r2SCAN+rVV10 run on vitreous As₂Se₃, one He atom, at one cell's lowest site, centred 2.98 Å from the nearest atom of the undisturbed glass, closest contact He to Se 3.08 Å (remark: not checked against measurements; a learned potential made the glass) finished: solution energy (relative to the free gas, negative if bound) = 0.02 eV, ZPE correction to E_sol = 0.02 eV
r²SCAN run on TiSi (titanium monosilicide) (#62), chromium-on-silicon substitution (Cr_Si), rich limits set by the pure elements or spontaneous vacancies, ignoring other compounds (remark: not checked against measurements) finished: solution energy of Cr under Ti-rich conditions, relative to bulk Cr = 1.12 eV, solution energy of Cr under Si-rich conditions, relative to bulk Cr = 2.73 eV
DD-PBE0 on r2SCAN geometries run on single Zr atom inserted into an amorphous SiN:H network with 20 at.% H, charge 0, mean over cells' lowest sites (remark: not checked against measurements; the glass is a bond-switching model; the guest binds to a flaw of the glass in some cells) finished: solution energy relative to an isolated Zr atom = -6.28 eV
r²SCAN run on TiSi2 (Cmcm), V on Ti's site, rich limits set by the pure elements or spontaneous vacancies, ignoring other compounds (remark: not checked against measurements) finished: solution energy of V under Ti-rich conditions, relative to bulk V = 0.68 eV, solution energy of V under Si-rich conditions, relative to bulk V = -0.73 eV
RPBE on r2SCAN geometries run on TaC (tantalum carbide) (#225), bismuth-on-tantalum substitution (Bi_Ta) (remark: not checked against measurements) finished: dissolution energy of Bi with elemental bulk Bi and Ta as reference states = 7.65 eV
optB86b-vdW on r2SCAN geometries run on PtAl₂ (platinum dialuminide) (#225), germanium-on-platinum substitution (Ge_Pt), rich limits set by the pure elements or spontaneous vacancies, ignoring other compounds (remark: not checked against measurements) finished: solution energy of Ge under Pt-rich conditions, relative to bulk Ge = 1.93 eV, solution energy of Ge under Al-rich conditions, relative to bulk Ge = -0.72 eV
RPBE on r2SCAN geometries run on W₂C (ditungsten carbide) (#162), interstitial palladium atom (Pdᵢ) (remark: not checked against measurements) finished: dissolution energy of Pd, referenced to bulk Pd = 4.28 eV
r²SCAN run on one excess Co atom in amorphous Si-rich silicon nitride (SiN) hydrogenated to 13 at.% H, charge -1, Fermi level at mid-gap, mean over cells' lowest sites (remark: not checked against measurements; the glass is a bond-switching model) finished: dissolution energy relative to bulk Co = 0.88 eV, solution energy relative to an isolated Co atom = -3.74 eV
optB86b-vdW on r2SCAN geometries run on HfN (Fm-3m), Sn on Hf's site, rich limits set by the pure elements or spontaneous vacancies, ignoring other compounds (remark: not checked against measurements) finished: solution energy of Sn under Hf-rich conditions, relative to bulk Sn = 6.13 eV, solution energy of Sn under N-rich conditions, relative to bulk Sn = 4.47 eV
r²SCAN run on Ti2N (P42/mnm), Ga on Ti's site (remark: not checked against measurements) finished: dissolution energy of Ga with elemental bulk Ga and Ti as reference states = 3.23 eV
r2SCAN on r2SCAN+rVV10 geometries run on vitreous Ta₃N₅, one He atom, at one cell's lowest site, centred 2.6 Å from the nearest atom of the undisturbed glass, closest contact He to N 2.61 Å (remark: not checked against measurements; a learned potential made the glass) finished: solution energy (relative to the free gas, negative if bound) = 0.19 eV
PBEsol on r2SCAN geometries run on single interstitial Ni atom in a-Al₂SiO₅, charge +2, Fermi level at mid-gap, mean over cells' lowest sites (remark: not checked against measurements; a learned potential made the glass) finished: dissolution energy relative to bulk Ni = 2.73 eV, solution energy relative to an isolated Ni atom = -2.73 eV
r2SCAN+rVV10 on rescaled r2SCAN geometries run on Ni₂Al₃ (#164), interstitial fluorine atom (Fᵢ), most stable site, F next to 2 Al, host Ni displaced off the lattice sites, F taken from HF with release of H2 (remark: not checked against measurements) finished: solution energy E_sol excluding zero-point energy = 0.14 eV, energy of dissolution (r2SCAN ZPVE included) = 0.08 eV
RPBE on rescaled r2SCAN geometries run on V2N (P-31m), interstitial F, most stable site, F next to 6 V and 8 N, F taken from F2 gas (remark: not checked against measurements) finished: solution energy E_sol excluding zero-point energy = 0.13 eV, energy of dissolution (r2SCAN ZPVE included) = 0.15 eV
RPBE on r2SCAN geometries run on Ti₂AlC (#194), iridium-on-carbon substitution (Ir_C) (remark: not checked against measurements) finished: dissolution energy of Ir with bulk Ir and diamond as reference states = 4.73 eV
r²SCAN run on ZrSi₂ (zirconium disilicide) (#63), rhenium-on-silicon substitution (Re_Si), the lowest of the inequivalent sites (remark: not checked against measurements) finished: dissolution energy of Re with elemental bulk Re and Si as reference states = 2.15 eV
r²SCAN run on Ta4N5 (I4/m), La on Ta's site, rich limits set by the pure elements or spontaneous vacancies, ignoring other compounds (remark: not checked against measurements) finished: solution energy of La under Ta-rich conditions, relative to bulk La = 2.47 eV, solution energy of La under N-rich conditions, relative to bulk La = 0.51 eV
PBEsol on r2SCAN geometries run on HfC (hafnium carbide) (#225), antimony-on-carbon substitution (Sb_C) (remark: not checked against measurements) finished: dissolution energy of Sb with bulk Sb and diamond as reference states = 5.96 eV
PBE0-D3(BJ) on r2SCAN+rVV10 geometries run on vitreous GeO₂, one Ar atom, at one cell's lowest site, centred 2.97 Å from the nearest atom of the undisturbed glass, closest contact Ar to O 3.08 Å (remark: not checked against measurements; a learned potential made the glass) finished: solution energy (relative to the free gas, negative if bound) = -0.16 eV
rev-vdW-DF2 on r2SCAN+rVV10 geometries run on borosilicate glass with a 4:15 molar ratio of boron to silicon (model composition Si₃₀B₈O₇₂), one triplet O2 molecule, at one cell's lowest site, centred 3.22 Å from the nearest atom of the undisturbed glass, closest contact O to B 3.16 Å (remark: not checked against measurements; the glass is a bond-switching model; the search can miss sites where the gas takes an electron or reacts) finished: solution energy (relative to the free gas, negative if bound) = -0.27 eV
r2SCAN on r2SCAN+rVV10 geometries run on amorphous Si₂₈B₂₄N₅₄C₈H₁₀ cell representing SiBCN with 8 at.% H, one Xe atom, at one cell's lowest site, centred 2.68 Å from the nearest atom of the undisturbed glass, closest contact Xe to H 2.74 Å (remark: not checked against measurements; the glass is a bond-switching model; bonds of the glass change; counted from a lower form of the glass) finished: solution energy (relative to the free gas, negative if bound) = 0.77 eV
RPBE on r2SCAN geometries run on ZrC (zirconium carbide) (#225), interstitial niobium atom (Nbᵢ) (remark: not checked against measurements) finished: dissolution energy of Nb, referenced to bulk Nb = 8.20 eV
r²SCAN run on CoTi (#221), C bound to the Ti vacancy, C next to 2 Co and 4 Ti, one Co atom moved from its own site to a site of Ti, including the vacancy's formation, C taken from CH4 with release of H2, removed Ti referred to the pure element (remark: not checked against measurements; run without spin, though r2SCAN and PBEsol would make the crystal ferromagnetic; the whole cell distorts, so it may depend much on the cell's size; the whole cell distorts around the lone vacancy, so it may depend much on the cell's size; a site further from the vacancy may bind it more) finished: solution energy E_sol excluding zero-point energy = 1.34 eV, ZPE-corrected solution energy = 0.80 eV
PBEsol on r2SCAN geometries run on RhAl (rhodium aluminide) (#221), antimony-on-rhodium substitution (Sb_Rh) (remark: not checked against measurements; may not be converged with the cell's size) finished: dissolution energy of Sb with elemental bulk Sb and Rh as reference states = 5.19 eV